Task: estimate the r²SCAN+rVV10 with HSE06 band edges result for F-43m SiGe(110) on P21/c Ca3WO6(001), fit 2.
Answer: barrier height for holes going from SiGe to Ca3WO6 3.84 eV and barrier height for electrons going from Ca3WO6 to SiGe 0.224 eV

Task: estimate the r²SCAN+rVV10 with HSE06 band edges result for the tetragonal BaSe3 (100)/tetragonal BaTiO3 (110) heterojunction.
Answer: barrier height for holes going from BaSe3 to BaTiO3 1.87 eV and barrier height for electrons going from BaTiO3 to BaSe3 0.447 eV